Computed values

## GeS (100) (Pnma)/Ga2O3 (0001) (R-3c) stack
r2SCAN+rVV10 with HSE06 band edges results
valence offset (film less substrate): 2.58 eV
conduction offset (film less substrate): -0.363 eV

## Y6WO12 (11-20) (R-3)/Ba2ZnAs2 (110) (Ibam)
r2SCAN+rVV10 results
work of separation: 1.22 J/m²
shortest distance across: 2.62 Å
interface dipole: -0.695 eV

## forsterite (Mg2SiO4) (space group Pnma)
DD-r2SCANH results
calculated band gap: 8.98 eV
experiment: band gap = 8.4 eV (forsterite, single crystal)

## Hf3S (space group Cmcm)
r²SCAN results
volume: 18.8 Å³ per atom